Simulation summary

At the r2SCAN level, an O atom (bonded to 4 Zn; 2.98 Å from the defect) at an O vacancy holding one H (charge +1; as H on metal; the missing O was bonded to 3 In and 1 Zn; nearest metals In at 2.1 Å, In at 2.3 Å, In at 2.4 Å, Zn at 2.4 Å and Zn at 3.0 Å) in amorphous InGaZnO4 (remark: not checked against measurements; a learned potential made the glass; without the cell's charged background, about 0.2 eV higher per unit of positive charge; with the core hole its sign may differ) shows an initial-state O 1s core-level shift (CLS) from the mean O binding energy in the defect-free film of 0.34 eV and an initial-state O 1s core-level shift (CLS) from the same atom's binding energy in the pristine structure of 0.34 eV. At the r2SCAN level, an O atom (bonded to 1 In and 2 Zn; 3.06 Å from the defect) at an O vacancy holding two H (charge +2; as one H on metal and a hydroxyl; the missing O was bonded to 1 In and 3 Zn; nearest metals Zn at 2.0 Å, Zn at 2.0 Å, In at 2.1 Å, Zn at 2.4 Å and Zn at 3.6 Å) in amorphous 1:1:2 indium-gallium-zinc oxide (remark: not checked against measurements; a learned potential made the glass; without the cell's charged background, about 0.2 eV higher per unit of positive charge; with the core hole its sign may differ) shows an initial-state O 1s core-level shift (CLS) from the mean O binding energy in the defect-free film of -0.51 eV and an initial-state O 1s core-level shift (CLS) from the same atom's binding energy in the pristine structure of 0.13 eV. At the r2SCAN level, an O atom (bonded to 2 Ga and 1 Zn; 3.32 Å from the defect) (the lower in shift of 2 such) at an O vacancy holding one H (charge -1; as H on metal; the missing O was bonded to 3 Ga; nearest metals Ga at 1.3 Å, Ga at 2.0 Å, Ga at 2.4 Å, Ga at 3.0 Å and Ga at 3.5 Å) in amorphous gallium zinc oxide with an atomic Ga:Zn ratio of 5:1 (remark: not checked against measurements; a learned potential made the glass; metals trap two of the electrons, and in HSE06 such forms are almost never as stable as charge +1; without the cell's charged background, about 0.2 eV higher per unit of positive charge; with the core hole its sign may differ) shows an initial-state O 1s core-level shift (CLS) from the mean O binding energy in the defect-free film of -0.60 eV and an initial-state O 1s core-level shift (CLS) from the same atom's binding energy in the pristine structure of -0.40 eV. According to r2SCAN, an O atom (bonded to 2 In and 2 Zn; 3.99 Å from the defect) at an O vacancy (charge 0; the missing O was bonded to 2 In and 1 Ga; nearest metals In at 1.7 Å, In at 1.9 Å, Ga at 2.3 Å, In at 3.3 Å and In at 3.7 Å) in amorphous 3:1:2 indium-gallium-zinc oxide (remark: not checked against measurements; a learned potential made the glass; it may ionize in a larger cell; with the core hole its sign may differ) has an initial-state O 1s core-level shift (CLS) from the mean O binding energy in the defect-free film of -0.75 eV and an initial-state O 1s core-level shift (CLS) from the same atom's binding energy in the pristine structure of -0.17 eV. According to r2SCAN, an O atom (neighbours Ga at 1.83 Å (which has 4 O), Zn at 1.93 Å (4 O), Zn at 1.97 Å (5 O)) in amorphous Ga-Zn oxide (Ga:Zn = 1:1) (defect-free, quenched sample 1) (remark: not checked against measurements; a learned potential made the glass) has an initial-state O 1s core-level shift (CLS) from the mean O binding energy in the defect-free film of -0.31 eV. According to r2SCAN, an O atom (bonded to 1 In and 3 Zn; 3.25 Å from the defect) at an O vacancy holding two H (charge 0; as two H on metals; the missing O was bonded to 2 In and 1 Ga; nearest metals Ga at 1.8 Å, In at 2.1 Å, Zn at 3.0 Å, In at 3.2 Å and Zn at 3.4 Å) in amorphous 5:1:6 indium-gallium-zinc oxide (remark: not checked against measurements; a learned potential made the glass; includes a lasting rearrangement of the glass; with the core hole its sign may differ) has an initial-state O 1s core-level shift (CLS) from the mean O binding energy in the defect-free film of 0.16 eV and an initial-state O 1s core-level shift (CLS) from the same atom's binding energy in the pristine structure of 0.00 eV. At the r2SCAN level, an O atom (bonded to 1 In, 1 Ga and 1 Zn; 2.64 Å from the defect) at an O vacancy holding one H (charge -1; as H on metal; the missing O was bonded to 2 Ga and 1 Zn; nearest metals Zn at 1.7 Å, Ga at 1.8 Å, Ga at 2.6 Å, Zn at 2.9 Å and In at 3.2 Å) in amorphous 2:1:2 indium-gallium-zinc oxide (remark: not checked against measurements; a learned potential made the glass; it may ionize in a larger cell; metals trap two of the electrons, and in HSE06 such forms are almost never as stable as charge +1; includes a lasting rearrangement of the glass; without the cell's charged background, about 0.2 eV higher per unit of positive charge; with the core hole its sign may differ) shows an initial-state O 1s core-level shift (CLS) from the mean O binding energy in the defect-free film of -0.04 eV and an initial-state O 1s core-level shift (CLS) from the same atom's binding energy in the pristine structure of 0.00 eV. According to r2SCAN, an O atom (of a hydroxyl; neighbours In at 2.12 Å (which has 6 O), In at 2.31 Å (6 O); H at 0.988 Å; 0.99 Å from the defect) at interstitial H (charge -1; as a hydroxyl; nearest metals In at 2.6 Å, In at 2.6 Å, In at 2.8 Å, In at 2.9 Å and In at 3.0 Å) in amorphous In2O3 (remark: not checked against measurements; a learned potential made the glass; it may ionize in a larger cell; metals trap two of the electrons, and in HSE06 such forms are almost never as stable as charge +1; includes a lasting rearrangement of the glass; without the cell's charged background, about 0.2 eV higher per unit of positive charge; with the core hole its sign may differ) has an initial-state O 1s core-level shift (CLS) from the mean O binding energy in the defect-free film of 0.62 eV and an initial-state O 1s core-level shift (CLS) from the same atom's binding energy in the pristine structure of 0.65 eV. According to r2SCAN, an O atom (neighbours Ga at 1.83 Å (which has 4 O), Ga at 1.93 Å (4 O), In at 2.20 Å (5 O); 3.68 Å from the defect) at interstitial H (charge -1; as H on metal; nearest metals Ga at 1.8 Å, In at 1.8 Å, Zn at 2.5 Å, In at 2.8 Å and Ga at 2.8 Å) in amorphous 4:2:3 indium-gallium-zinc oxide (remark: not checked against measurements; a learned potential made the glass; usually not the lowest form at this charge; without the cell's charged background, about 0.2 eV higher per unit of positive charge; with the core hole its sign may differ) has an initial-state O 1s core-level shift (CLS) from the mean O binding energy in the defect-free film of 0.18 eV and an initial-state O 1s core-level shift (CLS) from the same atom's binding energy in the pristine structure of -0.45 eV. According to r2SCAN, an O atom (bonded to 1 In and 2 Ga; to 1 In, 2 Ga and 1 Zn without the defect; 2.67 Å from the defect) at an O vacancy (charge +2; the missing O was bonded to 3 In and 1 Zn; nearest metals In at 2.3 Å, In at 2.3 Å, Zn at 2.6 Å, In at 2.6 Å and In at 3.7 Å) in amorphous 5:1:3 indium-gallium-zinc oxide (remark: not checked against measurements; a learned potential made the glass; without the cell's charged background, about 0.2 eV higher per unit of positive charge; with the core hole its sign may differ) has an initial-state O 1s core-level shift (CLS) from the mean O binding energy in the defect-free film of 0.72 eV and an initial-state O 1s core-level shift (CLS) from the same atom's binding energy in the pristine structure of -0.04 eV. At the r2SCAN level, an O atom (bonded to 3 Ga and 1 Zn; 2.52 Å from the defect) at an O vacancy holding one H (charge +1; as H on metal; the missing O was bonded to 3 Ga and 1 Zn; nearest metals Ga at 1.8 Å, Ga at 2.2 Å, Ga at 2.3 Å, Zn at 2.3 Å and Ga at 2.9 Å) in amorphous 1:3:2 indium-gallium-zinc oxide (remark: not checked against measurements; a learned potential made the glass; without the cell's charged background, about 0.2 eV higher per unit of positive charge; with the core hole its sign may differ) shows an initial-state O 1s core-level shift (CLS) from the mean O binding energy in the defect-free film of 0.31 eV and an initial-state O 1s core-level shift (CLS) from the same atom's binding energy in the pristine structure of 0.37 eV. At the r2SCAN level, an O atom (bonded to 2 In and 1 Ga; 2.93 Å from the defect) at an O vacancy holding one H (charge +1; as H on metal; the missing O was bonded to 3 In and 1 Ga; nearest metals In at 2.0 Å, Ga at 2.0 Å, In at 2.7 Å, In at 3.3 Å and Ga at 3.6 Å) in amorphous 2:1:1 indium-gallium-zinc oxide (remark: not checked against measurements; a learned potential made the glass; without the cell's charged background, about 0.2 eV higher per unit of positive charge; with the core hole its sign may differ) shows an initial-state O 1s core-level shift (CLS) from the mean O binding energy in the defect-free film of -0.11 eV and an initial-state O 1s core-level shift (CLS) from the same atom's binding energy in the pristine structure of 0.04 eV.